Simulation summary

When O5 P1 Te1 [Pnma, no. 62] is calculated with r²SCAN, the net magnetization is 0.00 Bohr magnetons per atom.

We ran r²SCAN+rVV10 on Cd4Se3S [Pmm2] and found that its κ_lat along the a axis at 300 K from the phonon Boltzmann equation in r2SCAN is 5.99 W m⁻¹ K⁻¹, its phonon thermal conductivity along b at 300 K from r²SCAN Boltzmann transport calculations is 5.03 W m⁻¹ K⁻¹, its lattice thermal conductivity along [001] at 300 K obtained by solving the BTE with r2SCAN force constants is 5.65 W m⁻¹ K⁻¹, its Λ_50 at 300 K (phonon BTE, r2SCAN) is 138.4 nm, its average LTC at 300 K excluding isotope scattering, from r2SCAN Boltzmann transport calculations is 5.66 W m⁻¹ K⁻¹ and its 4-phonon to total scattering rate ratio for heat-carrying modes (phonon BTE, r2SCAN, 300 K) is 42.3 %.

When the (116) surface of CaCo2Ge2 [I4/mmm] is calculated with r²SCAN, the work function is 3.91 eV.

We ran r²SCAN+rVV10 on Sb1 Sc3 Te2 [P-3m1, no. 164] and found that its ΔH_f is -1.26 eV/atom.

When In3 Pu1 [Pm-3m, no. 221] is calculated with r²SCAN, the maximum local magnetic moment is 5.30 μB, the saturation magnetisation μ_0M_s is 0.00 T, the magnitude of the spin polarization at the Fermi level is 0.00 % and the energy by which FM order is favored over the best competing order is -97 meV per magnetic atom.

We ran HSE on Ga1 La1 Te2 [R-3m, no. 166] and found that its calculated E_g^dir is 1.90 eV.

We ran HSE on Ag2 Ge1 Hg1 S3 Te1 [Cm, no. 8] and found that its ΔH_f is -0.27 eV/atom.

We ran r²SCAN on the (041) face of In4 Li1 Sr1 [Cmcm, no. 63] and found that its surface energy per unit area is 0.60 J m-2.

We ran r²SCAN on B6 Ba3 Ge2 O16 [P-1, no. 2] and found that its highest Γ-point phonon frequency without LO–TO splitting is 1379 cm⁻¹, its differential Raman cross-section per unit volume of the most intense peak between 120 and 400 cm⁻¹ is 16.6 10⁻⁹ per cm and steradian, its integrated intensity of the strongest Raman peak between 120 and 400 cm⁻¹ relative to the whole spectrum is 8 % and its total Raman dS/dΩ (non-LO modes, 120–400 cm⁻¹) is 89.5 10⁻⁹ per cm and steradian.

When elpasolite K2NaCuF6 is calculated with HSE, the ω_max(Γ) in HSE06 without LO-TO splitting is 529 cm⁻¹, the HSE06 integrated intensity of the strongest infrared band is 954 km/mol per formula unit, the volume-normalised total infrared band strength at the HSE06 level is 12.13 km/mol per Å³, the fraction of the total IR intensity in the strongest line (HSE06) is 56 % and the frequency ω of the mode with the highest IR intensity at the HSE06 level is 495 cm⁻¹.

When Ba2 Mg1 Na6 [C2/m, no. 12] is calculated with r²SCAN, the ΔH_f is 0.02 eV/atom.

When the (100) face of rock-salt BaO [Fm-3m, no. 225] is calculated with r²SCAN+rVV10, the surface energy per unit area is 0.53 J m-2.

When CdI2-type SiS2 is calculated with Boltzmann equation in r²SCAN+rVV10, the off-diagonal share of the lattice thermal conductivity at 300 K from r2SCAN Boltzmann transport is 0.57 %, the lattice thermal conductivity anisotropy ratio κ_max/κ_min at 300 K (BTE, r2SCAN) is 12.25, the r2SCAN BTE phonon thermal conductivity κ_ph in the direction of poorest heat conduction at 300 K is 2.90 W m⁻¹ K⁻¹, the average relative linewidth ⟨Γ/ω⟩ at 300 K from the r2SCAN phonon Boltzmann equation is 1.03 % and the average κ_L at 300 K (BTE, r2SCAN) is 24.65 W m⁻¹ K⁻¹.

When As3 Cd4 Cs1 [P4/mmm, no. 123] is calculated with r²SCAN, the density ρ is 5.97 g/cc, the formation energy with respect to competing phases is -14 meV/atom and the cohesive energy is 2.06 eV/atom.

We ran HSE on Ge1 S4 Tl4 [Cc, no. 9] and found that its calculated E_g^dir is 2.47 eV.

When La2 O6 Rh1 Zn1 [P21/c, no. 14] is calculated with r²SCAN, the density ρ is 7.22 g/cc, the formation energy with respect to competing phases is -9 meV/atom and the cohesive energy is 5.67 eV/atom.